{"formula": "Mn2Co3Ge (manganese cobalt germanide)", "sg": "#164", "case": "(10-10) slab, thickness t = 6.9 Å", "xc": "DFT (r2SCAN)", "density of states within about 0.2 eV of the Fermi level [states/eV per atom]": 0.597, "spin polarisation near the Fermi level [%]": 16.16, "largest spin moment on one atom [μB]": 3.865}
{"formula": "intermetallic Pt2Ag3", "case": "(110) slab, roughly 9 Å in thickness, a {210} face of the cubic parent, outermost silver substituted with lithium", "xc": "hybrid DFT (HSE06)", "computed band gap [eV]": 0.00}